hexagonal GaN, substitutional Si impurity at the Ga site next to a substitutional Li impurity at the Ga site, charge 0, spin 1/2, about Cs symmetry, nucleus: Ga with 4 N at 1.93 to 1.95 Å, 1.94 Å from the atom with the most spin by r2SCAN on HSE06 geometries => CQ(⁶⁹Ga) 12.9 MHz, spin-up minus spin-down electron count in the atom's Voronoi cell -0.005 electrons